DFT results

| formula | system | functional | remark | F 1s BE (vs. E_vac of the adsorbate-free surface, one-point calibration to experiment) [eV] |
|---|---|---|---|---|
| fluorinated (-111) surface of monoclinic HfO2 with 18.3 F atoms per nm² | surface F atom (bonded to Hf; 0.5 Å below the adsorbate-free surface's top heavy atom) beside intact adsorbed trisilylamine, surface concentration Γ = 0.76 nm⁻² | PBEsol ΔSCF on r²SCAN+rVV10 geometries | its lab check passed, but had no case like this; the surface is metastable, as it has a lower form; a bond of the surface opens | 691.03 |